At the DFT-PBEsol level, Mg2Cu2SiGeO8 in No. 44 (+3.6% isotropic strain within the (100) plane) shows a volume of 10.2 Å³/atom.
At the GFN1-xTB (tight binding) level, InAl2P3 in P3m1 (at 8 GPa) shows a volume of 21.1 Å³/atom.